DFT results

formula, system, theory, remark, enthalpy change from the free reactants at 298 K [kJ mol⁻¹]
post-reaction complex of the gas-phase protolysis Co(CH2CHCH2)(CO)3 + CH3CH(CH3)OH → Co(CH3CH(CH3)O)(CO)3 + CH3CHCH2, spin-zero state, PW6B95-D3(BJ)//ωB97X-D3(BJ) (ωB97X-V for some structures), not checked against measurements, 23.5
product complex of the gas-phase protolysis Mo((CH3)3CN)2(N(CH3)2)2 + H2O2 → Mo((CH3)3CN)2(N(CH3)2)(OOH) + HN(CH3)2, spin-zero state, PBE0-D3(BJ)//ωB97X-D3(BJ), not checked against measurements, -89.2
the product complex of the gas-phase ligand exchange Ta(CH3O)5 + Al(CH3)3 → Ta(CH3O)4(CH3) + Al(CH3O)(CH3)2, singlet, ωB97M-V//ωB97X-D3(BJ), not checked against measurements, -191.4
product complex of the gas-phase abstraction Ru(Me-amd)2(CO)2 + OH → Ru(CH3NC(CH2)NCH3)(Me-amd)(CO)2 + H2O, "doublet; Me-amd: N,N'-dimethylacetamidinate", PBE0-D3(BJ)//ωB97X-D3(BJ), not checked against measurements, -119.0